Relaxed structures from a DFT study of these cases:
- C on O's site with added H near the interface of amorphous SiO2 on amorphous InGaZnO4
- C on O's site near the interface of amorphous SiO2 on amorphous InGaZnO4

They can include metastable forms and reference structures, such as a clean host or a free molecule. Learned potentials proposed many of the starting structures, and made any amorphous part.

A periodic cell (CGa20HIn20O149Si35Zn20, charge +1), relaxed in r2SCAN:
246
Lattice="11 0 0 0 11 0 0 0 26.3236" pbc="T T T"
Si 9.341 10.056 0.126
O 4.758 10.245 0.097
O 7.648 9.928 0.201
O 6.731 1.838 0.396
O 9.79 0.517 0.509
O 1.547 7.425 0.529
Zn 8.838 2.104 0.555
O 4.662 3.687 0.587
Zn 0.44 5.734 0.598
O 2.161 2.444 0.745
Ga 6.294 0.105 0.762
O 2.109 10.377 0.82
In 5.405 5.747 0.928
O 9.529 5.966 0.991
O 6.604 7.449 1.167
O 10.017 8.99 1.177
In 8.613 7.544 1.835
Ga 0.923 8.659 1.908
Zn 2.981 3.81 1.978
In 1.905 0.931 2.212
O 9.045 3.131 2.181
O 1.038 4.64 2.192
O 6.067 10.712 2.528
O 4.267 5.322 2.658
Zn 4.625 9.299 2.699
O 2.735 8.392 2.832
Ga 10.695 3.488 2.855
O 10.97 7.405 3.071
O 0.762 10.181 3.147
O 5.993 2.707 3.187
O 0.476 1.923 3.388
Zn 7.846 2.296 3.386
O 3.516 10.86 3.352
O 3.157 2.483 3.489
O 8.139 8.451 3.649
Zn 3.664 6.911 3.722
Ga 5.485 4.378 3.75
O 6.957 5.488 3.821
Zn 0.759 5.811 3.879
Zn 7.384 10.181 3.919
In 5.033 1.095 4.073
Ga 2.261 9.755 4.17
O 8.543 0.718 4.261
O 5.144 8.121 4.273
O 10.347 4.395 4.488
In 10.639 0.486 4.683
Zn 6.813 7.273 4.781
In 9.906 8.044 4.763
O 2.397 6.058 4.897
Ga 2.546 2.125 5.194
In 8.362 4.766 5.215
O 4.727 4.498 5.431
O 6.145 10.769 5.356
O 1.774 0.466 5.461
O 7.212 3.023 5.632
O 2.737 8.898 5.704
O 10.644 9.673 5.708
O 8.496 6.786 5.785
O 4.249 1.789 6.002
O 0.095 6.789 6.023
Zn 5.01 9.179 6.029
O 10.088 1.747 6.323
O 1.83 3.45 6.322
Zn 10.823 3.548 6.331
Ga 3.114 4.911 6.279
In 7.911 1.128 6.405
Ga 1.809 7.404 6.374
Ga 5.594 3.377 6.689
O 6.198 7.898 7.062
O 9.257 4.567 7.178
In 2.085 10.368 7.274
Ga 9.839 6.404 7.413
O 8.354 10.379 7.414
O 2.779 6.255 7.455
Zn 10.231 9.527 7.618
O 6.145 1.754 7.733
O 4.232 10.057 7.7
Ga 4.543 0.879 7.774
O 3.961 3.827 7.843
O 6.448 4.758 7.802
O 1.306 8.489 7.933
Ga 7.55 8.811 7.901
O 9.173 7.941 8.246
Zn 10.36 1.483 8.318
Ga 2.348 3.011 8.435
Zn 5.729 6.524 8.411
O 0.411 10.887 8.415
O 2.822 1.221 8.457
O 8.51 2.088 8.547
Ga 7.976 3.929 8.553
O 0.075 5.762 8.671
O 0.54 3.054 8.836
In 1.666 6.888 9.252
O 4.234 7.467 9.352
Ga 6.906 1.401 9.583
Zn 4.997 3.866 9.558
O 6.892 9.238 9.607
O 5.122 0.645 9.839
Ga 10.668 4.346 9.894
O 8.856 4.883 9.922
In 4.793 9.498 9.874
O 6.718 3.252 9.987
Zn 0.916 9.894 10.081
O 3.233 3.29 10.25
O 6.348 6.3 10.461
C 3.537 6.741 10.457
O 10.233 10.621 10.703
O 2.881 10.121 10.84
In 3.212 1.24 10.872
O 1.011 8.163 10.863
In 8.438 9.636 10.936
H 2.989 7.509 11.001
O 7.812 0.843 11.129
Zn 2.697 4.89 11.208
O 0.684 5.165 11.23
Ga 7.999 5.972 11.178
O 9.985 2.892 11.333
O 8.986 7.444 11.648
Ga 10.555 1.152 11.683
Ga 5.058 6.764 11.698
In 7.907 2.977 11.815
O 1.344 1.56 11.874
O 4.966 8.654 12.07
In 0.126 7.058 12.295
O 5.838 2.64 12.417
O 7.59 4.895 12.627
Zn 0.375 4.053 12.829
In 2.849 9.172 12.82
O 7.684 9.557 12.872
O 3.701 1.112 12.96
O 2.421 4.519 13.179
O 10.009 0.246 13.288
Zn 7.956 0.448 13.338
O 4.674 5.814 13.251
O 2.313 7.151 13.318
Si 5.163 1.625 13.52
O 10.417 5.639 13.65
Zn 8.567 7.976 13.602
O 10.466 8.565 13.621
Ga 5.888 9.362 13.6
O 6.026 0.251 13.681
O 1.399 10.364 13.843
O 8.322 2.287 13.894
Si 3.117 5.82 13.882
In 1.854 1.539 13.966
In 6.045 4.229 14.011
O 0.004 2.703 14.109
Si 10.809 10.061 14.092
O 6.649 7.83 14.418
O 4.146 9.374 14.531
O 5.064 2.572 14.799
Si 9.569 2.654 14.891
Si 9.851 5.578 15.165
O 8.703 6.751 15.343
O 9.208 4.134 15.452
O 3.317 5.745 15.482
O 6.435 5.367 15.601
Si 7.045 6.816 15.639
O 10.295 10.154 15.624
O 2.18 2.038 15.869
O 9.717 1.652 16.146
Si 4.094 9.797 16.125
O 0.073 5.82 16.169
O 5.404 10.703 16.322
O 2.759 10.588 16.546
Si 9.493 0.127 16.639
O 7.903 10.855 16.589
O 4.403 3.843 17.018
Si 3.574 5.207 17.007
Si 2.505 1.108 17.127
O 6.7 7.489 17.062
O 4.255 8.525 17.081
Si 6.519 0.298 17.312
O 6.34 1.904 17.403
O 2.099 5.009 17.662
Si 0.586 5.583 17.674
Si 4.984 2.649 17.918
O 4.466 6.194 17.94
Si 5.292 7.574 17.878
O 3.816 1.531 17.988
O 10.027 10.842 18.125
O 1.295 1.125 18.192
O 0.577 7.054 18.347
O 10.584 4.6 18.487
O 6.409 10.662 18.799
Si 10.97 0.8 19.03
O 10.063 2.118 19.292
O 5.741 8.157 19.325
O 5.37 3.218 19.389
O 2.613 8.133 19.681
Si 10.339 3.63 19.761
Si 1.157 7.427 19.793
Si 5.854 9.669 19.941
O 0.362 0.091 20.418
O 3.129 4.076 20.422
O 4.333 10.005 20.404
O 0.162 8.458 20.539
O 0.665 3.55 20.668
Si 4.71 3.922 20.664
O 9.122 4.171 20.709
O 1.322 6.073 20.652
O 5.263 5.432 20.889
Si 3.33 8.864 20.946
Si 1.78 4.601 21.109
Si 0.613 9.799 21.342
O 6.733 9.775 21.286
O 4.06 7.705 21.832
O 2.168 9.62 21.778
O 4.974 3.05 22.001
Si 5.019 6.437 22.129
Si 8.834 3.98 22.29
O 7.546 3.048 22.533
O 6.49 6.974 22.49
O 1.944 4.661 22.709
O 10.776 9.939 22.694
O 6.047 0.846 22.841
Si 6.721 10.374 22.811
O 8.917 8.062 22.876
Si 6.106 2.442 22.976
O 10.173 3.413 22.998
O 8.56 5.415 23.073
O 8.287 10.618 23.18
Si 7.879 6.899 23.265
O 4.383 5.555 23.366
Si 9.429 9.514 23.431
Si 2.935 5.019 23.916
O 6.03 9.391 23.871
O 5.777 2.869 24.51
Si 10.586 3.394 24.569
O 2.348 6.3 24.734
O 0.753 2.305 24.821
O 2.982 3.658 24.817
O 7.609 6.937 24.876
O 9.746 9.444 25.006
O 3.008 0.875 25.144
O 2.842 9.035 25.09
O 10.912 4.878 25.185
O 9.141 3.115 25.301
Si 2.259 2.321 25.443
In 8.71 5.218 25.608
In 6.158 8.428 25.644
Si 2.747 7.522 25.718
Si 3.162 10.424 25.909
Si 5.956 3.164 26.087
O 4.3 7.222 26.195
O 6.888 4.504 26.316

A periodic cell (CGa20HIn20O149Si35Zn20, charge +1), relaxed in r2SCAN:
246
Lattice="11 0 0 0 11 0 0 0 26.3236" pbc="T T T"
Si 9.328 10.081 0.117
O 4.747 10.28 0.075
O 7.636 9.977 0.192
O 6.747 1.889 0.414
O 9.797 0.545 0.463
O 1.554 7.471 0.513
Zn 8.855 2.137 0.596
O 4.66 3.737 0.575
Zn 0.463 5.772 0.558
Ga 6.282 0.159 0.717
O 2.161 2.495 0.729
O 2.093 10.416 0.805
In 5.417 5.797 0.886
O 9.558 6.007 0.976
O 6.664 7.46 1.147
O 10.01 9.032 1.18
In 8.655 7.551 1.898
Ga 0.909 8.727 1.885
Zn 3.011 3.877 1.953
In 1.873 0.997 2.181
O 9.069 3.212 2.179
O 1.065 4.722 2.177
O 6.029 10.799 2.478
O 4.303 5.422 2.635
Zn 4.569 9.401 2.639
O 2.661 8.468 2.837
Ga 10.699 3.609 2.865
O 6.011 2.857 3.119
O 10.935 7.473 3.071
O 0.713 10.264 3.14
O 3.477 10.938 3.328
O 0.504 2.046 3.397
O 3.165 2.549 3.435
Zn 7.861 2.481 3.449
Ga 5.565 4.528 3.72
Zn 3.645 6.995 3.697
O 8.178 8.55 3.672
Zn 0.792 5.907 3.848
Zn 7.393 10.289 3.818
O 7.021 5.654 3.888
In 5.015 1.231 3.956
O 8.567 0.809 4.19
O 5.102 8.244 4.18
Ga 2.22 9.846 4.165
O 10.341 4.545 4.492
In 10.639 0.593 4.651
Zn 6.833 7.449 4.774
In 9.988 8.17 4.793
O 2.394 6.117 4.878
Ga 2.523 2.193 5.134
O 6.151 10.922 5.233
O 1.749 0.545 5.435
O 4.769 4.578 5.378
In 8.365 4.942 5.37
O 7.287 3.127 5.517
O 2.645 9.021 5.728
O 10.599 9.828 5.77
O 4.233 1.872 5.906
O 8.641 6.946 5.863
Zn 5.011 9.376 5.878
Ga 3.135 4.95 6.178
O 0.244 7.026 6.153
In 7.913 1.217 6.29
O 10.091 1.85 6.297
O 1.829 3.543 6.26
Zn 10.827 3.653 6.278
Ga 1.953 7.523 6.549
Ga 5.6 3.442 6.644
O 6.243 8.008 6.741
O 9.425 4.764 7.288
O 3.238 6.422 7.308
In 2.021 10.468 7.293
O 8.161 10.494 7.404
O 6.553 4.902 7.524
Ga 9.964 6.632 7.469
Ga 4.521 0.926 7.643
O 6.142 1.8 7.551
Zn 10.012 9.838 7.625
O 4.252 10.101 7.581
Zn 5.324 6.514 7.65
O 3.982 3.884 7.783
Ga 7.498 8.811 7.834
O 2.785 1.281 8.301
Zn 10.355 1.657 8.304
O 9.196 8.129 8.282
O 1.698 8.549 8.293
O 8.485 2.26 8.445
Ga 2.382 3.08 8.386
O 0.328 10.971 8.447
Ga 7.915 4.073 8.55
O 0.546 3.241 8.766
O 0.307 6.147 8.781
Ga 6.85 1.45 9.312
O 4.752 7.364 9.309
In 2.163 6.821 9.512
O 6.875 9.187 9.528
O 5.104 0.66 9.641
Zn 4.797 4.386 9.702
Ga 10.713 4.656 9.661
O 6.562 3.347 9.847
In 4.809 9.46 9.767
O 8.879 4.967 9.9
Zn 0.97 9.633 9.989
C 4.157 6.277 10.129
O 3.113 3.252 10.217
O 2.895 10.217 10.594
In 3.317 1.238 10.732
O 7.72 0.68 10.764
In 8.388 9.567 10.891
O 10.357 10.319 10.854
O 9.8 2.55 11.348
O 0.45 4.973 11.347
Ga 8.177 5.904 11.384
O 1.56 8.144 11.351
O 6.739 6.903 11.47
In 7.734 2.642 11.597
Zn 1.841 3.668 11.61
Ga 10.591 0.937 11.732
O 9.287 7.363 11.705
O 1.334 1.662 11.837
Ga 5.024 6.668 11.816
O 4.75 8.666 12.055
O 5.804 2.458 12.369
H 2.687 6.683 12.384
In 0.23 6.993 12.43
O 8.005 4.486 12.607
Zn 10.213 3.955 12.682
In 2.837 9.5 12.661
O 3.651 0.932 12.889
O 7.678 9.512 12.855
O 4.719 5.358 13.196
O 2.364 6.463 13.277
O 9.925 0.165 13.365
O 2.519 3.818 13.438
Si 5.1 1.469 13.483
Ga 5.822 9.231 13.522
Zn 8.613 7.964 13.571
O 5.982 0.117 13.685
Zn 7.939 0.289 13.727
O 10.377 5.604 13.743
O 10.559 8.52 13.783
O 1.372 10.505 13.808
Si 3.265 5.172 13.925
In 1.83 1.783 13.999
O 8.137 2.198 14.147
O 10.807 2.7 14.109
In 6.354 3.918 14.064
Si 10.844 10.053 14.167
O 6.614 7.794 14.419
O 4.047 9.276 14.495
O 5.019 2.443 14.745
Si 9.468 2.616 15.033
Si 9.814 5.553 15.251
O 8.674 6.739 15.365
O 6.442 5.286 15.509
O 3.341 5.446 15.498
O 9.122 4.124 15.551
Si 7.01 6.754 15.605
O 10.396 10.197 15.719
O 2.115 1.957 15.966
Si 4.046 9.672 16.089
O 0.055 5.776 16.224
O 9.707 1.656 16.303
O 5.384 10.552 16.299
O 7.907 10.803 16.466
O 2.733 10.476 16.553
Si 9.493 0.101 16.704
O 4.212 8.389 17.04
O 4.404 3.681 17.101
Si 3.568 5.036 17.06
O 6.652 7.365 17.051
Si 2.461 0.971 17.17
Si 6.513 0.163 17.256
O 6.304 1.76 17.41
O 2.08 4.908 17.703
Si 0.587 5.529 17.717
O 4.445 6.071 17.948
Si 5.249 7.464 17.865
O 3.779 1.373 18.047
Si 4.959 2.477 17.992
O 1.248 0.938 18.235
O 9.9 10.793 18.223
O 0.6 7.014 18.356
O 10.563 4.571 18.528
O 6.492 10.504 18.733
Si 10.914 0.724 19.093
O 10.068 2.083 19.329
O 5.707 8.06 19.308
O 5.367 3.051 19.456
O 2.635 8.127 19.649
Si 10.326 3.595 19.797
Si 1.195 7.398 19.791
Si 5.887 9.576 19.904
O 3.119 3.969 20.423
O 4.378 9.974 20.36
O 0.288 0.044 20.498
O 1.397 6.039 20.628
O 0.202 8.408 20.565
O 0.646 3.537 20.71
Si 4.698 3.83 20.688
O 9.095 4.133 20.724
O 5.237 5.352 20.875
Si 3.365 8.847 20.912
Si 1.797 4.562 21.113
O 6.762 9.717 21.248
Si 0.64 9.747 21.38
O 4.081 7.674 21.791
O 2.216 9.617 21.751
O 4.945 3.004 22.053
Si 5.031 6.399 22.091
Si 8.818 3.956 22.307
O 6.513 6.931 22.412
O 7.527 3.034 22.557
O 1.966 4.669 22.707
O 6.082 0.806 22.822
O 10.855 9.835 22.766
Si 6.769 10.341 22.765
O 8.928 8.03 22.858
Si 6.101 2.401 22.998
O 10.158 3.391 23.008
O 8.561 5.395 23.079
O 8.345 10.595 23.098
Si 7.873 6.88 23.238
O 4.406 5.559 23.362
Si 9.45 9.472 23.426
O 6.098 9.357 23.839
Si 2.954 5.04 23.912
O 5.762 2.818 24.53
Si 10.585 3.412 24.575
O 2.374 6.327 24.728
O 0.758 2.329 24.813
O 2.995 3.684 24.815
O 7.585 6.932 24.843
O 9.696 9.416 25.012
O 3.006 0.908 25.132
O 2.831 9.073 25.069
O 10.924 4.906 25.159
O 9.153 3.147 25.331
Si 2.262 2.354 25.431
In 8.718 5.25 25.609
In 6.204 8.453 25.642
Si 2.756 7.563 25.704
Si 3.15 10.457 25.893
Si 5.956 3.192 26.088
O 4.312 7.287 26.189
O 6.882 4.539 26.277

A periodic cell (CGa20HIn20O149Si35Zn20, charge +2, net moment 1 μB), relaxed in r2SCAN:
246
Lattice="11 0 0 0 11 0 0 0 26.3236" pbc="T T T"
Si 9.327 10.109 0.109
O 4.731 10.291 0.119
O 7.634 9.991 0.204
O 6.741 1.908 0.433
O 9.792 0.57 0.465
Zn 0.474 5.804 0.518
O 1.568 7.491 0.516
Zn 8.853 2.16 0.574
O 4.663 3.76 0.587
Ga 6.279 0.173 0.727
O 2.17 2.516 0.735
O 2.071 10.419 0.829
In 5.419 5.813 0.889
O 9.572 6.042 0.965
O 6.648 7.487 1.148
O 10.023 9.067 1.174
In 8.647 7.587 1.858
Ga 0.924 8.776 1.855
Zn 3.028 3.894 1.951
O 9.078 3.278 2.136
In 1.899 1.031 2.189
O 1.093 4.763 2.15
O 6.042 10.831 2.5
Zn 4.604 9.426 2.644
O 4.307 5.451 2.656
Ga 10.716 3.653 2.814
O 2.71 8.502 2.826
O 5.999 2.887 3.145
O 10.971 7.542 3.078
O 0.719 10.277 3.183
O 0.497 2.079 3.344
O 3.502 10.976 3.348
Zn 7.856 2.54 3.379
O 3.171 2.579 3.462
O 8.162 8.57 3.634
Ga 5.559 4.557 3.748
Zn 3.672 7.027 3.696
Zn 0.826 5.96 3.783
Zn 7.448 10.334 3.792
O 7.016 5.682 3.879
In 5.041 1.254 4.003
Ga 2.257 9.861 4.141
O 8.558 0.902 4.151
O 5.115 8.281 4.243
O 10.377 4.605 4.441
In 10.64 0.649 4.611
Zn 6.85 7.475 4.775
In 9.97 8.244 4.762
O 2.387 6.193 4.903
Ga 2.534 2.22 5.162
In 8.405 4.96 5.308
O 6.234 10.947 5.266
O 4.784 4.621 5.423
O 1.712 0.589 5.466
O 7.294 3.188 5.541
O 2.6 9.088 5.736
O 8.62 6.972 5.83
O 10.112 9.995 5.77
O 4.226 1.88 5.948
Zn 5.077 9.414 5.913
O 10.125 1.931 6.239
Zn 10.871 3.728 6.208
Ga 3.145 4.995 6.197
O 0.206 7.165 6.158
In 7.951 1.243 6.253
O 1.864 3.597 6.262
Ga 1.955 7.545 6.468
Ga 5.645 3.501 6.691
O 6.239 8.05 6.868
O 9.442 4.795 7.241
O 3.205 6.474 7.326
In 2.073 10.537 7.312
Ga 9.89 6.693 7.414
O 6.188 1.852 7.535
O 6.56 4.929 7.632
O 4.264 10.138 7.584
Ga 4.589 0.961 7.687
Zn 5.327 6.514 7.711
Zn 9.946 9.96 7.69
O 7.931 10.711 7.815
O 4.047 3.999 7.868
Ga 7.457 8.867 7.984
Zn 10.486 1.764 8.226
O 9.182 8.229 8.246
O 1.652 8.643 8.282
O 0.348 0.043 8.419
O 2.867 1.339 8.413
O 8.607 2.259 8.384
Ga 2.515 3.159 8.499
Ga 7.96 4.027 8.537
O 0.676 3.296 8.826
O 0.171 6.208 8.775
Ga 7.108 1.204 9.152
In 1.979 6.893 9.422
O 4.617 7.388 9.365
O 5.222 0.611 9.633
Ga 10.728 4.661 9.652
O 6.881 8.944 9.742
O 6.701 3.168 9.814
In 4.851 9.494 9.791
Zn 5.089 4.276 9.919
O 8.917 4.902 9.889
Zn 1.012 9.676 9.973
C 3.904 6.527 10.18
O 3.287 3.316 10.326
O 2.966 10.19 10.651
O 7.809 0.585 10.764
In 3.41 1.24 10.753
O 6.332 5.814 10.865
O 10.411 10.292 10.861
In 8.442 9.555 11.002
O 9.809 2.528 11.336
O 0.469 4.995 11.336
Ga 8.065 5.746 11.331
O 1.498 8.135 11.357
In 7.733 2.541 11.57
Zn 1.861 3.672 11.62
Ga 10.621 0.933 11.72
O 9.022 7.274 11.745
O 1.371 1.67 11.803
Ga 4.985 6.584 11.83
O 4.86 8.515 12.072
O 5.804 2.412 12.367
H 2.6 6.639 12.365
In 0.127 6.968 12.371
O 8.037 4.401 12.64
Zn 10.185 3.936 12.673
In 2.837 9.412 12.674
O 3.65 0.902 12.901
O 7.701 9.455 12.97
O 4.7 5.345 13.21
O 9.918 0.148 13.339
O 2.342 6.471 13.287
Si 5.102 1.421 13.486
O 2.508 3.82 13.457
Ga 5.833 9.171 13.572
O 5.981 0.063 13.653
O 10.356 5.596 13.735
Zn 8.614 7.899 13.678
O 10.531 8.499 13.715
O 1.367 10.466 13.777
Zn 7.938 0.239 13.856
Si 3.243 5.179 13.943
In 1.839 1.77 13.988
O 10.809 2.675 14.08
In 6.415 3.812 14.104
Si 10.834 10.029 14.13
O 8.136 2.155 14.195
O 6.558 7.59 14.306
O 4.055 9.229 14.484
O 5.038 2.376 14.758
Si 9.496 2.584 15.037
Si 9.819 5.524 15.255
O 8.648 6.69 15.381
O 3.333 5.46 15.511
O 9.148 4.089 15.556
O 6.449 5.175 15.552
Si 6.972 6.658 15.588
O 10.367 10.137 15.682
O 2.099 1.96 15.954
Si 4.035 9.654 16.084
O 0.058 5.772 16.218
O 9.764 1.612 16.29
O 5.397 10.506 16.273
O 7.906 10.812 16.418
O 2.728 10.483 16.497
Si 9.504 0.064 16.687
O 6.594 7.368 16.976
O 4.166 8.383 17.049
O 4.379 3.663 17.094
Si 3.553 5.024 17.069
Si 6.51 0.15 17.236
Si 2.449 0.965 17.151
O 6.285 1.743 17.39
O 2.067 4.901 17.71
Si 0.573 5.521 17.722
O 4.441 6.056 17.95
Si 5.223 7.457 17.853
O 3.769 1.349 18.028
Si 4.943 2.462 17.987
O 1.234 0.904 18.209
O 9.893 10.758 18.207
O 0.574 7.005 18.359
O 10.548 4.551 18.513
O 6.507 10.487 18.708
Si 10.904 0.702 19.079
O 10.062 2.064 19.305
O 5.725 8.051 19.279
O 5.35 3.036 19.449
O 2.618 8.107 19.638
Si 10.32 3.575 19.786
Si 1.175 7.386 19.793
Si 5.886 9.568 19.885
O 4.369 9.959 20.311
O 3.117 3.977 20.426
O 0.281 0.032 20.485
O 1.372 6.024 20.625
O 0.191 8.4 20.571
O 0.646 3.516 20.692
Si 4.696 3.829 20.685
O 9.091 4.115 20.714
O 5.249 5.347 20.865
Si 3.358 8.84 20.888
Si 1.785 4.551 21.111
O 6.742 9.722 21.238
Si 0.638 9.742 21.375
O 2.217 9.615 21.733
O 4.086 7.674 21.766
O 4.945 3.01 22.054
Si 5.032 6.399 22.077
Si 8.818 3.957 22.301
O 6.508 6.937 22.414
O 7.527 3.038 22.564
O 1.95 4.662 22.708
O 6.077 0.814 22.822
O 10.857 9.84 22.765
Si 6.762 10.349 22.755
O 8.926 8.037 22.856
Si 6.1 2.408 23.002
O 10.165 3.399 22.997
O 8.562 5.401 23.067
O 8.34 10.6 23.076
Si 7.874 6.883 23.23
O 4.393 5.565 23.345
Si 9.446 9.482 23.415
O 6.09 9.374 23.838
Si 2.945 5.046 23.903
O 5.761 2.824 24.538
Si 10.586 3.425 24.563
O 2.369 6.334 24.726
O 0.756 2.343 24.823
O 2.997 3.695 24.817
O 7.587 6.937 24.839
O 9.683 9.439 25.006
O 10.921 4.92 25.148
O 2.831 9.089 25.079
O 2.997 0.914 25.157
O 9.148 3.166 25.312
Si 2.26 2.369 25.435
In 8.721 5.263 25.605
In 6.204 8.461 25.628
Si 2.763 7.572 25.697
Si 3.14 10.465 25.914
Si 5.956 3.209 26.092
O 4.319 7.291 26.174
O 6.885 4.553 26.285

A periodic cell (CGa20HIn20O149Si35Zn20, charge +2, net moment 1 μB), relaxed in r2SCAN:
246
Lattice="11 0 0 0 11 0 0 0 26.3236" pbc="T T T"
Si 9.329 10.087 0.138
O 4.745 10.255 0.074
O 7.637 9.966 0.213
O 6.741 1.875 0.406
O 9.796 0.537 0.546
O 1.55 7.446 0.501
Zn 8.844 2.129 0.569
O 4.669 3.718 0.579
Zn 0.451 5.755 0.568
Ga 6.273 0.145 0.723
O 2.157 2.482 0.728
O 2.084 10.393 0.797
In 5.403 5.778 0.878
O 9.54 5.977 0.982
O 6.622 7.46 1.141
O 10.008 9.004 1.171
In 8.617 7.544 1.842
Zn 2.995 3.85 1.948
Ga 0.901 8.696 1.863
In 1.844 0.973 2.162
O 9.047 3.179 2.181
O 1.045 4.691 2.192
O 6.008 10.783 2.487
O 4.269 5.391 2.631
Zn 4.565 9.37 2.633
O 2.675 8.441 2.816
Ga 10.681 3.569 2.858
O 5.983 2.807 3.149
O 10.953 7.448 3.062
O 0.696 10.227 3.133
O 3.458 10.921 3.313
O 0.489 2.01 3.408
Zn 7.828 2.404 3.403
O 3.15 2.533 3.45
O 8.144 8.514 3.639
Ga 5.5 4.474 3.729
Zn 3.641 6.966 3.68
Zn 7.358 10.245 3.817
O 6.956 5.597 3.873
Zn 0.766 5.87 3.853
In 4.982 1.192 3.986
Ga 2.214 9.818 4.131
O 8.524 0.771 4.207
O 5.098 8.211 4.208
O 10.318 4.485 4.493
In 10.601 0.551 4.642
In 9.941 8.135 4.746
Zn 6.814 7.4 4.762
O 2.381 6.115 4.902
Ga 2.473 2.161 5.127
In 8.332 4.863 5.29
O 6.13 10.875 5.264
O 1.7 0.511 5.437
O 4.711 4.538 5.399
O 7.218 3.079 5.582
O 2.66 9.004 5.691
O 8.58 6.881 5.802
O 10.514 9.789 5.764
O 4.172 1.818 5.94
Zn 4.986 9.331 5.916
O 0.183 6.966 6.081
Ga 3.079 4.896 6.209
In 7.852 1.147 6.311
O 10.034 1.775 6.322
O 1.771 3.505 6.253
Zn 10.769 3.577 6.282
Ga 1.911 7.481 6.41
Ga 5.543 3.391 6.661
O 6.194 7.975 6.837
O 9.323 4.699 7.245
O 3.163 6.4 7.335
In 1.961 10.429 7.266
Ga 9.887 6.559 7.387
O 8.094 10.469 7.541
O 6.07 1.744 7.588
O 6.436 4.86 7.597
Zn 5.26 6.471 7.639
Zn 9.964 9.756 7.619
Ga 4.456 0.865 7.681
O 4.214 10.033 7.65
O 3.901 3.859 7.811
Ga 7.452 8.765 7.935
O 1.573 8.517 8.131
O 2.724 1.204 8.348
Zn 10.284 1.576 8.326
O 9.153 8.042 8.253
Ga 2.34 3.007 8.427
O 8.425 2.222 8.48
Ga 7.864 4.041 8.52
O 0.275 10.894 8.476
O 0.244 5.99 8.659
O 0.504 3.139 8.781
Ga 6.785 1.426 9.332
In 2.002 6.847 9.312
O 4.588 7.297 9.393
Ga 10.674 4.556 9.649
O 5.036 0.631 9.71
O 6.84 9.061 9.673
Zn 4.772 4.323 9.756
O 6.502 3.312 9.857
O 8.856 4.871 9.898
In 4.783 9.471 9.855
Zn 0.894 9.658 10.009
C 4.091 6.256 10.108
O 3.1 3.195 10.244
O 7.626 0.699 10.821
In 3.213 1.153 10.823
O 2.892 10.091 10.774
O 10.311 10.372 10.92
O 1.407 8.016 11.034
In 8.342 9.688 10.985
O 6.496 6.335 11.094
H 3.823 6.551 11.134
O 0.421 4.958 11.309
O 9.775 2.539 11.382
Ga 8.187 5.855 11.357
In 7.721 2.715 11.555
Zn 1.9 3.75 11.631
O 9.208 7.338 11.736
Ga 10.603 0.969 11.825
O 1.32 1.72 11.89
O 4.855 8.578 12.104
In 0.302 6.909 12.394
O 5.888 2.64 12.512
Ga 5.521 6.812 12.492
Zn 10.2 3.969 12.701
O 8.105 4.499 12.675
In 2.745 8.985 12.744
O 3.652 1.21 12.928
O 7.694 9.489 13.037
O 4.597 5.445 13.208
O 2.332 6.844 13.306
O 9.966 0.17 13.442
Si 5.117 1.586 13.513
O 2.357 4.117 13.47
O 6.016 0.224 13.554
Zn 8.782 7.985 13.581
Ga 5.801 9.386 13.565
O 10.656 8.511 13.729
O 1.462 10.402 13.728
O 10.416 5.623 13.772
Zn 7.984 0.304 13.915
Si 3.116 5.505 13.906
In 1.9 1.962 14.02
O 10.829 2.741 14.122
O 6.392 7.521 14.107
Si 10.942 10.039 14.167
O 8.183 2.207 14.316
In 6.558 3.762 14.286
O 4.125 9.313 14.515
O 5.087 2.394 14.88
Si 9.557 2.654 15.119
O 8.59 6.774 15.235
Si 9.809 5.613 15.255
O 3.316 5.649 15.502
Si 6.926 6.732 15.478
O 9.159 4.17 15.604
O 6.434 5.247 15.581
O 10.468 10.169 15.725
O 2.067 2.125 15.996
Si 4.08 9.797 16.091
O 5.48 10.603 16.248
O 10.969 5.944 16.282
O 9.86 1.669 16.35
O 2.778 10.662 16.43
O 7.981 10.9 16.428
Si 9.592 0.109 16.711
O 6.528 7.574 16.777
Si 3.556 5.161 17.029
O 4.389 3.796 17.08
O 4.139 8.578 17.13
Si 6.573 0.26 17.234
Si 2.474 1.102 17.153
O 6.335 1.855 17.369
O 2.071 5.027 17.684
Si 0.567 5.618 17.743
Si 5.236 7.596 17.795
Si 4.983 2.587 17.948
O 4.476 6.188 17.893
O 3.813 1.471 18.006
O 1.289 0.974 18.238
O 9.961 10.791 18.234
O 0.569 7.077 18.43
O 10.577 4.596 18.517
O 6.542 10.603 18.708
Si 10.958 0.752 19.106
O 5.837 8.129 19.205
O 10.089 2.102 19.317
O 5.408 3.142 19.411
O 2.657 8.134 19.685
Si 10.351 3.616 19.788
Si 1.208 7.429 19.853
Si 5.948 9.63 19.862
O 4.424 9.981 20.3
O 3.153 4.024 20.388
O 0.341 0.085 20.512
O 0.242 8.451 20.641
O 0.684 3.543 20.68
Si 4.732 3.885 20.664
O 9.128 4.16 20.721
O 1.398 6.057 20.669
O 5.27 5.404 20.872
Si 3.411 8.884 20.914
Si 1.825 4.571 21.104
O 6.802 9.748 21.22
Si 0.698 9.803 21.418
O 4.143 7.724 21.797
O 2.282 9.681 21.758
O 4.976 3.035 22.015
Si 5.067 6.431 22.104
Si 8.848 3.985 22.304
O 6.551 6.951 22.438
O 7.547 3.078 22.557
O 2.003 4.628 22.699
Si 6.806 10.37 22.742
O 6.113 0.833 22.78
O 10.907 9.899 22.802
O 8.973 8.067 22.871
Si 6.121 2.425 22.973
O 10.184 3.404 22.999
O 8.607 5.425 23.087
O 8.381 10.63 23.07
Si 7.921 6.913 23.249
O 4.423 5.577 23.357
Si 9.488 9.518 23.428
O 6.139 9.394 23.827
Si 2.974 5.032 23.904
O 5.765 2.815 24.511
Si 10.601 3.404 24.568
O 2.368 6.317 24.703
O 0.772 2.319 24.806
O 3.012 3.683 24.823
O 7.626 6.958 24.856
O 9.709 9.475 25.018
O 3.015 0.898 25.139
O 2.828 9.059 25.061
O 10.93 4.892 25.171
O 9.161 3.129 25.312
Si 2.274 2.348 25.426
In 8.723 5.236 25.591
In 6.193 8.452 25.617
Si 2.75 7.545 25.687
Si 3.147 10.441 25.888
Si 5.958 3.182 26.07
O 4.306 7.266 26.169
O 6.881 4.532 26.257
